DFT results

formula, space group, system, method, remark, result
Ta-doped Σ7 (21-30)[0001] symmetric tilt grain boundary of hcp Ru, -, 1 solute atom per 0.61 nm², r²SCAN, not checked against measurements; the host has moments that may be an artifact, "solute energy at the most stable free-surface site on either side of the fracture, relative to substitutional solution in bulk Ru (negative = segregates) -0.59 eV"
m-hafnium dioxide, -, "As_O, O site, CN = 3 (Hf), d_avg = 2.08 Å, M = 0 μB (q = +3), 1 μB (q = +2), metastable at q = +3", r²SCAN, "it has rearranged away from the named sites; one charge is never the lowest (negative U); the host also self-traps holes; such barriers missed their lab check, and real ones can be far lower", "Eb,p (classical, CC diagram, q = +2 before capture) 0.15 eV; non-radiative hole-capture barrier by Marcus theory, starting from charge state +2 0.01 eV"
"Al0.67Sc0.33N, layered hexagonal, buckling suppressed by constraint, La dopant on 16.7% of cation sites", -, "zero stress, one Al24Sc16La8N48 special quasirandom structure (SQS)", LDA, not checked against measurements, "energy difference from the wurtzite phase, E − E_wurtzite 112.3 meV per formula unit"
pristine RuAl (110) facet, -, "C atom (in CO; bonded to O, and to 2 Ru and Al of the surface) of reacted Cr(CO)6 (split into C5CrO5 (on Al and Ru) and CO (on Al and Ru)), adsorbed at an areal density of 1.00/nm²", PBEsol ΔSCF on r2SCAN+rVV10 geometries, not checked against measurements; other products may be lower, "C 1s BE shift (adsorbate-free surface WF added, ref. C bound to O and Cr in Cr(CO)6 gas) -3.16 eV"
CH3I on the (110) surface of tungsten, -, -, optB88-vdW//rev-vdW-DF2, the same calculation in rev-vdW-DF2 missed its lab check on binding energies, "ΔG of adsorption at 200 °C and a pressure of 10 Pa, harmonic adsorbate model -0.07 eV; ΔG of adsorption at 300 °C and a pressure of 10 Pa, harmonic adsorbate model 0.16 eV; ΔG of adsorption at 400 °C and a pressure of 10 Pa, harmonic adsorbate model 0.38 eV"
gaseous WCl5(PMe3), -, name: pentachloro(trimethylphosphine)tungsten, binary-encounter-Bethe (BEB) theory on Hartree-Fock orbitals with an ωB97M-V threshold, not checked against measurements; its ionization threshold is unsure; Hartree-Fock's electronic state may differ from DFT's, Maxwellian electron-impact ionization rate coefficient at Te = 2 eV 5.6e-16 m³/s; Maxwellian electron-impact ionization rate coefficient at Te = 3 eV 5e-15 m³/s; Maxwellian electron-impact ionization rate coefficient at Te = 5 eV 3.6e-14 m³/s; Maxwellian electron-impact ionization rate coefficient at Te = 10 eV 2e-13 m³/s
gaseous ZrMe2, -, -, PBE0-D3(BJ), a ground state's spin is unsure, ΔEST (ET − ES) -8.1 kJ mol⁻¹
NiCl2(10-14), -, "reaction Ni(CNCH3)2* + 2 Cl* → Ni vacancy + NiCl2(CNCH3)2(g) at a top Ni atom (originally bonded to 5 Cl), 1.44 nm² cell", HSE06-D3(BJ)//r2SCAN+rVV10, not checked against measurements; another spin state is close in energy, desorption energy of the volatile etch product 2.61 eV
amorphous phase of InGaZnO4 (3 K/ps quench), -, "Zn atom (with a share of the trapped electrons; neighbours O at 1.97, 2.03 and 2.18 Å; nearest metal Ga at 2.44 Å; 1.89 Å from the defect) at an O vacancy holding one H (charge -1; as H on metal; the missing O was bonded to 1 In, 1 Ga and 2 Zn; nearest metals Ga at 1.7 Å, Zn at 1.9 Å, In at 2.4 Å, Zn at 2.5 Å and Ga at 3.5 Å)", HSE06 on r2SCAN geometries, "such values missed their lab check; a learned potential made the glass; it may ionize in a larger cell; metals trap two of the electrons, and in HSE06 such forms are almost never as stable as charge +1; the sign means little, as η is near 1", ⁶⁷Zn NQCC (C_Q) -18.3 MHz; η (EFG) 0.91
cubic Y2O3, Ia-3, "vacancy of O, charge -1, spin 1/2, about C1 symmetry, nucleus: Y with 6 O at 2.24 to 2.38 Å, 3.9 Å from the atom with the most spin", DD-PBE0 on HSE06 geometries, -, Voronoi spin population of the atom 0.088 electrons
clean Ge(001)-(2×1) apart from the reaction site, -, "reaction SiH2* → SiH* + H* (decomposition of an adsorbed fragment; the group's H moves to a surface Ge atom that is bonded to its site) bridging neighbouring atoms of two dimers in one row (Ge and Sn), periodic surface cell, 2.56 nm²", rev-vdW-DF2//r2SCAN+rVV10, not checked against measurements; other bonds change too; the initial surface has a lower form; the surface rearranged as it relaxed, E_rxn 0.62 eV
the transition state in the aqueous oxidation of the Ge-Ge bond of GeH(GeH3)2-GeH3 (a cluster model of germanium) by HO2⁻, -, "3 further explicit waters, etchant at 1 mol/L, one-step oxidation; at this point: 2 Ge-O bonds form, Ge-Ge breaks and O-O breaks", B3LYP-D4/C-PCM, -, Ge(central)–Ge(leaving) bond length 2.797 Å; absolute value of the imaginary frequency 440 1/cm; bond-forming Ge–O distance 2.645 Å; bond angle between the attacking and departing groups 41 degrees
gas-phase cleavage of the parent ion BH(PH3)⁺ into the fragment ion B(PH3)⁺ and atomic H, -, -, ωB97M-V//ωB97X-D3(BJ), not checked against measurements, fragmentation energy at 0 K 3.59 eV
hafnon (hafnium(IV) silicate), -, "N_O, charge -1, atom: Si with 1 N at 1.64 Å and 3 O at 1.64 to 1.65 Å, 1.6 Å from the defect", HSE06 ΔSCF on r2SCAN geometries, such values missed their lab check; the frozen core may make Si's shifts 10 to 20% too large, Si 2p core-level shift relative to the perfect crystal -1.28 eV
dissociation of adsorbed CCCHO into adsorbed CCCO and H on Cu(111), -, -, optB88-vdW//rev-vdW-DF2, not checked against measurements, energy of reaction with all species adsorbed separately 0.29 eV
"reaction CF2ICF2I(g) + e⁻ → CF2ICF2⁻(g, weakly bound fragment complex) + I(g)", -, "parent molecule: tetrafluoro-1,2-diiodoethane", PBE0-D3(BJ)//ωB97X-D3(BJ), not checked against measurements, thermochemical onset at 0 K -0.90 eV